unsupported w-GaN(0001) film (P6_3mc, 6 cation layers), 2×2 lateral supercell (A = 35 Å²), F⁻ anions added on the positive polar face and H⁺ cations on the negative one, 4 per face
functional: r2SCAN on r2SCAN+rVV10 geometries
remark: not checked against measurements; the relaxation didn't fully converge; unsure, as the film's gap is nearly or fully closed in r2SCAN+rVV10; sensitive to the arrangement of H
vacuum level at the polarization's positive face minus that at its negative face: 6.29 eV